Compound & System & Functional & Force pulling the SiH₃ fragment back toward the surface at 10.56 fs [eV/Å] & Force pulling the SiH₃ fragment back toward the surface at 23.3 fs [eV/Å] & Force pulling the SiH₃ fragment back toward the surface at 38.7 fs [eV/Å] & Force pulling the SiH₃ fragment back toward the surface at 58.5 fs [eV/Å] & Force pulling the SiH₃ fragment back toward the surface at 87.1 fs [eV/Å] \\
\hline
Si(111), with one H on each top Si atom, then modified (added H: 5.2 per nm²) & recoil ejection of SiH3 from the surface, 3.931 eV of recoil energy imparted along the outward normal to the entire SiH₃ moiety, attached via 1 Si–Si bond with its Si lying 0.55 Å beneath the topmost atom, 1.15 nm² simulation cell, 0 K, single run & r²SCAN molecular dynamics & 2.02 & 1.93 & 1.60 & 0.92 & 0.4 \\